Computed values

| compound | space group | functional | remark | minimum phonon frequency (negative if imaginary) [1/cm] | highest lattice vibrational frequency [1/cm] |
|---|---|---|---|---|---|
| Y3IrO7 | P21/m | r²SCAN | has imaginary modes | -89 | 774 |